Simulation summary

formula; space group; system; functional; remark; surface energy γ [J m⁻²]
MoVN (100); P4/nmm; film thickness 7.2 Å; GGA-PBEsol; -; 2.90
Sn2Ga3Au8 (100); C2/m; film thickness 20.0 Å; HSE; doubtful: it includes the strain energy of another functional's geometry; 0.71
Sc2Te3; R-3c; (0001) surface, 13.2 Å film; LDA; doubtful: it includes the strain energy of another functional's geometry; 0.12
V3AsN; Cmcm; (110) surface, 11.7 Å film; HSEsol; doubtful: it includes the strain energy of another functional's geometry; 2.04
AuPt2 (100); I4/mmm; film thickness 5.6 Å; EAM (force field); -; 1.11
Hg2SiS4 (101); I-42m; film thickness 15.1 Å; r²SCAN; -; 0.15
AlIr4 (100); I4/m; film thickness 9.0 Å; GGA-PBEsol; -; 3.35
RhCo; C2/m; (001) surface, 4.3 Å film; MACE-MPA-0 (machine-learned potential); -; 2.20